Computed values

Fe2Co3PtNi2 (Pmmm, No. 47), (001)-plane biaxial strain: -3%; CHGNet 0.3.0 (machine-learned potential); strain-induced change in total energy 5.534 meV per atom; average in-plane normal stress (+ tensile, − compressive) -2.956 GPa
SiC3 (Imm2, No. 44), uniaxial strain ε = +2% along [100]; DFT-PBEsol; distance from silicon to the furthest atom in its first coordination sphere 1.920 Å; average lateral strain -0.176 %
MgAgPO4 (Cmcm, No. 63); DFT-PBEsol; calculated density 4.858 g/cm^3; mean nearest-neighbor separation 1.722 Å; unit cell dimension a 5.354 Å; b lattice parameter 8.685 Å; c lattice constant 6.679 Å; average Mg-site bond length (6 nearest neighbors) 2.167 Å
NbZrN2 (P4/mmm), on the lattice of HfZrN2; DFT-PBEsol; softest optical mode frequency at q = 0 (negative if unstable) 151.4 cm⁻¹
WFe2B3 (Cmcm); DFT-r2SCAN (remark: doubtful: it includes the strain energy of another functional's geometry); formation energy from the elements -0.11 eV per atom
Heusler TiFe2Sn (Fm-3m), +1.12% shear strain between [001] and [110]; DFT-r2SCAN; theoretical energy band gap 0.36 eV
HfPtSe2Te2 (P2/m); r²SCAN+rVV10 (remark: doubtful); density of states N(E) averaged over approximately EF ± 0.2 eV 0.186 states/eV per atom
HfZrTi2O8 (C222, No. 21), uniaxial strain ε = +0.8% along [001]; DFT-PBEsol; V/N 12.7 Å³ per atom
ReMoO6 (P4/mmm, No. 123), uniaxial strain ε = +1% along [100]; DFT-r2SCAN; density of states N(E) averaged over approximately EF ± 0.2 eV 0.158 states/eV per atom; strain-induced change in total energy 2.534 meV per atom; longitudinal stress in uniaxial tension (+) or compression (−) 5.963 GPa
Ga6PAs5 (Cm, No. 8); DFT-PBE; direction-averaged hole mass mh (harmonic mean) 0.064 mₑ
BaSrZr2O6 (P4/mmm, No. 123), +1.8% [100]/[001] shear strain; DFT-PBEsol; strain-induced change in total energy 1.148 meV per atom; shear stress 1.420 GPa
HfTiGe2O8 (I-4); DFT-PBE (remark: doubtful: it includes the strain energy of another functional's geometry); formation energy from the elements -2.33 eV per atom
Al4PAs2Sb (R3m), +1% uniaxial strain along [0001], other dimensions held; DFT-PBEsol (remark: without LO-TO splitting); maximum zone-center phonon frequency (no LO-TO splitting) 415 cm⁻¹
ordered MnTe0.75Se0.25 (Pm-3m, No. 221); DFT-PBE (remark: not the ground state); magnetic moment per atom 2.26 μB per atom
Te2V2O9 (Fdd2, No. 43); PBE+U; maximum atom-resolved spin moment 0.000 μ_B
MoSeS (P-6m2, No. 187); GFN1-xTB (tight binding) (remark: doubtful: it relaxed to a cell whose proportions differ from the given one's by over 8%); V/N 19.1 Å³ per atom
PbZnTe2, sheet, +1% biaxial strain in its plane; PET-MAD-S 1.6 (machine-learned potential); softest optical mode frequency at q = 0 (negative if unstable) 22.25 cm⁻¹
Al3AsSb2 (Cm, No. 8); PET-OMat-S (machine-learned potential); Voigt–Reuss–Hill shear modulus 30.91 GPa; polycrystalline Young's modulus (Hill) 77.78 GPa; Γ-point frequency of the computational cell's topmost phonon branch 335.6 cm⁻¹; ΔE vs. Imm2 order 7.207 meV per atom; νH 0.258; Vickers hardness HV from an empirical formula 4.667 GPa
ordered Ge0.5Si0.5O2 (Cmmm, No. 65), constrained to the SnSiO4 lattice; DFT-r2SCAN; softest optical mode frequency at q = 0 (negative if unstable) 150.3 cm⁻¹
AuBiO2 (P4mm, No. 99); PBE+D3(BJ) (remark: doubtful); density of states N(E) averaged over approximately EF ± 0.2 eV 0.152 states/eV per atom
SrCd2Ge2 (I4/mmm, No. 139); PBEsol+D3(BJ) (remark: doubtful: it includes the strain energy of another functional's geometry); formation energy from the elements -0.35 eV per atom
ordered In0.5Ga0.5O (R3m, No. 160); HSE06@PBE; theoretical min. direct gap 0.582 eV
HfZrTi2Si8 (Amm2); PET-OMat-S (machine-learned potential); bulk modulus B0 126 GPa
NbNO (I41md), at 4 GPa; DFT-PBE; softest optical mode frequency at q = 0 (negative if unstable) 84.42 cm⁻¹; average ε∞ 8.884; mean long-wavelength refractive index 2.981
Cs2TiCl3Br3 (R3m, No. 160), external pressure of 1.5 GPa; DFT-HSE06; theoretical min. direct gap 2.784 eV
Si2CGe (I-42d, No. 122), (001)-plane biaxial strain: +2%; GLLB-SC; conduction-band effective mass 0.27 mₑ
Zn2V3O8 (P31c, No. 159); DFT-r2SCAN; magnetic moment per atom 0.23 μB per atom
SrRu2As2 (I4/mmm), -3% uniaxial strain along [100]; DFT-r2SCAN; V/N 19.8 Å³ per atom
MgW (Cmmm, No. 65), (010)-plane biaxial strain: -3%, cell clamped out of plane; PET-OMat-S (machine-learned potential) (remark: without LO-TO splitting); maximum zone-center phonon frequency (no LO-TO splitting) 338 cm⁻¹
ZrTi3Si4 (Pmmm), +2% uniaxial strain along [100]; DFT-PBEsol; V/N 15.0 Å³ per atom
ZrCo2 (Fd-3m, No. 227), (001)-plane biaxial strain: +1%; DFT (LDA); density of states N(E) averaged over approximately EF ± 0.2 eV 1.260 states/eV per atom
CsKZnSe2 (P-4m2, No. 115); DFT-PBEsol; formation energy from the elements -0.55 eV per atom